First-principles data

tetragonal WPt2Au (space group P4/mmm, No. 123); DFT (r2SCAN); zz component of the W electric-field-gradient tensor in its principal axis system: 3.91 ×10²¹ V/m²; zz component of the Pt electric-field-gradient tensor in its principal axis system: 2.30 ×10²¹ V/m²; EFG asymmetry (Pt): 0.00; zz component of the Au electric-field-gradient tensor in its principal axis system: 11.3 ×10²¹ V/m²; EFG asymmetry (Au): 0.00
ML BiOCl supported on HfN(100); r2SCAN+rVV10 with HSE06 band edges (remark: the sheet didn't stay whole; this method failed a lab check: a barrier's change between two contacts, against spectra); Schottky barrier to the conduction band: -0.924 eV
TbErAc2O6 (space group P21/c); DFT (r2SCAN) (remark: 4f levels left out); E_form (SOC): -3.769 eV/atom
orthorhombic NbVIrPt (space group Pmmm, No. 47); DFT (r2SCAN); zz component of the Pt electric-field-gradient tensor in its principal axis system: 3.95 ×10²¹ V/m²; EFG asymmetry (Pt): 0.65
Fd-3m Ge(100) on R-3m KLaS2(10-14); r2SCAN+rVV10; interface dipole barrier: 1.59 eV
tetragonal Hf2AuSb3 (space group P-4m2, No. 115), 197Au Mössbauer resonance; DFT (r2SCAN); gold quadrupole splitting Δ: 1.81 mm/s; zz component of the Au electric-field-gradient tensor in its principal axis system: 17.0 ×10²¹ V/m²; EFG asymmetry (Au): 0.00
tetragonal Fe2Pt3Au (space group P4/mmm, No. 123); DFT (r2SCAN); zz component of the Au electric-field-gradient tensor in its principal axis system: 1.91 ×10²¹ V/m²; EFG asymmetry (Au): 0.00; Au quadrupolar coupling constant C_Q (absolute value): 25.3 MHz; maximum gold nuclear quadrupole resonance (NQR) frequency: 12.6 MHz
trigonal ZnMnF6 (space group P-31c, No. 163); r2SCAN with spin–orbit coupling; Mn orbital moment for magnetization along the c axis: -0.017 Bohr magnetons; orbital magnetic moment of manganese with spins along [1 −1 0]: -0.018 Bohr magnetons